Within rev-vdW-DF2, the Cu_Rh defect 3.7 Å below the Rh(100) surface is found to have a Cu height above the topmost atoms of the clean surface of -3.75 Å, a Cu displacement from the ideal lattice site of 0.02 Å, a minimum Cu–Rh interatomic distance of 2.69 Å, an atoms-in-molecules (AIM) charge of copper of 0.20 e and a maximum host-atom displacement of 0.02 Å.
Within rev-vdW-DF2//r²SCAN+rVV10, the etch step *InCl2 + Cl2(g) → *InCl2-Cl + Cl (on 1 As and 1 In) (Cl2 splitting its Cl-Cl bond; once the site has reacted with 2 Cl2) on bare In0.5Ga0.5As(110) (1.46 nm² cell) (remark: not checked against measurements; a barrierless path may exist; a lower path may exist; a surface atom is also pulled from its site; the alloy is an ordered stand-in; the reacting atom has left the lattice; the saddle may be that of another motion) is found to have a reverse activation energy of 1.45 eV.
Within HSE06, a vacancy–vacancy defect pair (V_{N}–V_{Ga}) in wurtzite GaN in No. 186 (charge +2, spin 1, about Cs symmetry, nucleus: Ga with 4 N at 1.93 to 1.94 Å, 1.93 Å from the atom with the most spin, mean of 2 alike) (remark: the isotropic part lacks core polarization) is found to have an isotropic hyperfine parameter a(⁶⁹Ga) of -49.3 MHz and a ⁶⁹Ga anisotropic hyperfine parameter b (A∥ = a + 2b) of 2.20 MHz.
Within r²SCAN+rVV10, wurtzite AlN with Zn on 4.17% of the cation sites and Ta on 2.08% of the cation sites (stress-free, one quasi-random Al45Zn2TaN48 cell, lowest unconstrained path found for polarization reversal in 48 formula units) (remark: not checked against measurements) is found to have an energy barrier to polarisation reversal, ΔEb of 90.7 meV per formula unit.
Within B2GP-PLYP-D3(BJ)//ωB97X-D3(BJ), the gas-phase dissociative electron attachment e⁻ + ZrCl(OH)3 → ZrCl(OH)2⁻ + OH (remark: not checked against measurements) is found to have a reaction threshold energy from thermochemistry at 0 K of 4.78 eV.
A surface Hf atom (bonded to 6 O, and to Cl of the adsorbate; 3.3 Å below the adsorbate-free surface's top heavy atom) beside intact adsorbed AlCl3 on amorphous HfO2 with a surface OH density of 6.7 nm⁻² (surface concentration Γ = 0.84 nm⁻²) was studied in PBEsol ΔSCF on r²SCAN+rVV10 geometries (remark: its lab check passed, but had no case like this; one small patch, and a learned potential made the glass; a bond of the surface opens; less sure for a transition metal in a compound), where its Hf 4f7/2 BE shift from the substrate signal equals 0.31 eV.
Within PBEsol on r²SCAN+rVV10 geometries, rutile TiO2 with 5 Sn for Ti in 8 formula units (one quasi-random cell, stress-free, space group Imm2, the ideal rutile cell's axes a ≤ b) (remark: this method missed its lab check) is found to have an optical relative permittivity parallel to a of 5.19, an electronic dielectric constant ε∞ along b of 5.19 and an ε∞ (E ∥ c) of 6.00.
An H atom (neighbours Ga at 1.60 Å (which has 3 O), In at 2.19 Å (4 O); nearest O at 2.56 and 2.74 Å) at an O vacancy holding two H (charge 0; as two H on metals; the missing O was bonded to 1 In, 1 Ga and 1 Zn; nearest metals Ga at 1.8 Å, Zn at 2.2 Å, In at 2.3 Å, Zn at 2.8 Å and Ga at 3.6 Å) in amorphous InGaZnO4 was studied in HSE06 on r²SCAN geometries (remark: such values missed their lab check, which had only other elements; a learned potential made the glass; includes a lasting rearrangement of the glass), where its nuclear quadrupole coupling constant C_Q of ²H equals 0.072 MHz and its EFG asymmetry parameter η equals 0.23.